Computed values

Crystal, Symmetry, System, Functional, Result, experiment
Co2Cu5, R-3m, "Ga substituting for Co, 12.5% Ga", r2SCAN, density of states within about 0.4 eV of the Fermi energy 0.496 states/eV per atom; spin polarization P close to the Fermi level -43.51 %; total spin moment ms of the cell 12.08 μ_B; largest local magnetic moment (spin contribution) 1.912 μ_B, -
TiRhAs, P31m, "Mg substituting for Ti, 1 in 9", HSE06, density of states within about 0.4 eV of the Fermi energy 0.418 states/eV per atom, -
orthorhombic FeSn2 (iron distannide), Fmmm, -, LDA, density of states within about 0.4 eV of the Fermi energy 0.654 states/eV per atom; largest local magnetic moment (spin contribution) 1.635 μ_B, "FeSn2 (C16 (CuAl2 type), I4/mcm): ordered moment = 1.64 μB (for Fe, 5 K)"
SrCa3Rh, R-3m, "Zr substituting for Ca, 1 in 21", PBEsol, density of states within about 0.4 eV of the Fermi energy 0.760 states/eV per atom, -